Computed values

crystal, space group, case, method, remark, result
c-BN, -, "S(N)-O(N), +1 charge state, S = 1/2, symmetry close to Cs", r2SCAN on HSE06 geometries, this charge is never the stable one, net spin magnetization summed over all B sites 0.76 electrons; net spin magnetization summed over all N sites 0.11 electrons; net spin magnetization summed over all O sites 0.08 electrons; net spin magnetization summed over all S sites 0.05 electrons
rock-salt MgO, -, "Hᵢ-B(Mg), +1 charge state, S = 1/2, symmetry close to Cs", PBEsol on HSE06 geometries, this charge is never the stable one, net spin magnetization summed over all B sites 0.31 electrons; net spin magnetization summed over all H sites 0.26 electrons; net spin magnetization summed over all Mg sites 0.05 electrons; net spin magnetization summed over all O sites 0.38 electrons
4H-SiC, -, "C(Si)-B(Si), 4H, q = 0, S = 1/2, Si(k)–Si(k) sites, approx. C1 symmetry", PBEsol on HSE06 geometries, -, net spin magnetization summed over all B sites 0.02 electrons; net spin magnetization summed over all C sites 0.89 electrons; net spin magnetization summed over all Si sites 0.09 electrons
C, #227, "N(C)-B(C), -1 charge state, S = 1/2, symmetry close to Cs", r2SCAN on HSE06 geometries, -, net spin magnetization summed over all B sites 0.00 electrons; net spin magnetization summed over all C sites 0.80 electrons; net spin magnetization summed over all N sites 0.20 electrons
α-quartz SiO₂, #154, "S(O)-B(Si), defect charge +2, electron spin 1/2, point symmetry ~C1", DD-PBE0 on HSE06 geometries, -, net spin magnetization summed over all B sites 0.00 electrons; net spin magnetization summed over all O sites 0.26 electrons; net spin magnetization summed over all S sites 0.75 electrons; net spin magnetization summed over all Si sites 0.00 electrons